According to HSE06 on r²SCAN geometries, a Zn atom (bonded to 4 O; 3.69 Å from the defect) at an O vacancy (charge 0; the missing O was bonded to 1 Ga and 3 Zn; nearest metals Zn at 1.4 Å, Ga at 1.6 Å, Zn at 2.0 Å, Zn at 2.0 Å and Ga at 3.1 Å) in amorphous indium gallium zinc oxide with an atomic ratio of In:Ga:Zn = 1:3:2 (remark: such values missed their lab check; a learned potential made the glass) has a nuclear quadrupole coupling constant C_Q of ⁶⁷Zn of -20.0 MHz.
At the r²SCAN+rVV10 level, zirconium-alloyed HfO$_2$ in the tetragonal P42/nmc structure with the solute occupying 25% of cation positions and filling one by one the adjacent cation layers stacked along the a axis of the polar cell (stress-free, Hf24Zr8O64 cell) shows a calculated density of 9.462 g cm⁻³ and an effective infrared-active mode frequency of 157 cm⁻¹.
According to DFT (r2SCAN), a Ga atom (bonded to 4 O; 3.49 Å from the defect) at an O vacancy holding one H (charge +1; as H on metal; the missing O was bonded to 1 In, 1 Ga and 1 Zn; nearest metals Ga at 1.8 Å, Zn at 2.1 Å, In at 2.4 Å, Zn at 3.0 Å and Ga at 3.5 Å) in amorphous InGaZnO4 (remark: not checked against measurements; a learned potential made the glass; includes a lasting rearrangement of the glass; without the cell's charged background, about 0.2 eV higher per unit of positive charge; with the core hole its sign may differ) has an initial-state Ga 1s core-level binding energy shift relative to the Ga average in the defect-free film of -0.37 eV and a change in the atom's initial-state Ga 1s binding energy on introducing the defect of 0.10 eV.
According to DFT-PBEsol, the N$_\text{i}$ defect in Ni (in the lowest form on its migration path) has an on-site magnetic moment of the solute of 0.0 Bohr magnetons and a difference in total spin moment between the defective and perfect supercells, M(defect) − M(perfect) of -3.2 Bohr magnetons.
At the DFT (r2SCAN) level, the O$_\text{i}$ defect in cubic AlMo$_3$ (space group Pm$\bar{3}$n) (another low site, O next to 1 Al and 2 Mo, 1.41 Å from the nearest ideal Al site) (remark: rough, from a coarse k-mesh) shows a relaxation volume of 9.5 Å^3.
At the B2GP-PLYP-D3(BJ)//ωB97X-D3(BJ) level, the gas-phase dissociative electron attachment e⁻ + CrMe2 → CrMe + CH3⁻ (remark: not checked against measurements) shows a reaction threshold energy from thermochemistry at 0 K of 1.98 eV.
According to optB88-vdW//rev-vdW-DF2, the elementary step RuCl₂(CO)₂* → RuCl₂(CO)* + CO* on the Ru/Si-terminated (110) surface of RuSi in the CsCl structure type (remark: this method puts whole depositions too far uphill) has a reaction energy relative to isolated adsorbed species, without coadsorbate interactions of 0.02 eV.
At the RPBE on r²SCAN+rVV10 geometries level, an orthorhombic (Pca2_1) Hf$_{0.5}$Zr$_{0.5}$O$_2$(001) ferroelectric capacitor with Ti-terminated TiN(111) electrodes at zero bias (8 cation planes thick, ordered alloy, rock-salt TiN strained to fit the film, abrupt single-domain model, polarization counted from cubic fluorite, with 1/2 F added for each outermost cation at its top interface, polarized toward the top interface) (remark: not checked against measurements; the reference film became distorted at an interface; includes any change in the interface's reconstruction) shows an energy change from the stoichiometric interface (relative to F2 at 0 K, uncorrected) of -4.21 eV per F added.